Computed values

When InAl7As7P in Cm, #8 is calculated with r2SCAN meta-GGA, the lattice parameter a is 13.38 Å, the b-axis lattice constant is 4.029 Å, the lattice parameter c is 13.96 Å, the ρ_calc is 3.849 g/cm^3, the mean NN distance is 2.445 Å and the cell angle beta (conventional cell) is 100.0 °.
We ran HSE06 hybrid DFT on BeMg7S6Se2 in P3m1, #156 and found that its formation enthalpy is -1.4 eV per atom.
When WPt6Sn in P4/mmm, #123 is calculated with DFT (PBEsol), the elastic tensor component C33 is 331.0 GPa, the elastic tensor component C44 is 52.78 GPa, the Poisson's ratio ν_H in the Hill approximation is 0.370, the longitudinal sound speed in the polycrystalline material is 4.212 km/s, the transverse acoustic velocity v_T in polycrystalline form is 1.911 km/s and the elastic-constant Debye temperature T_D is 256.4 K.
We ran DFT (PBEsol) on AgCu8 in I4/mmm, #139 and found that its formation enthalpy is 0.0 eV per atom.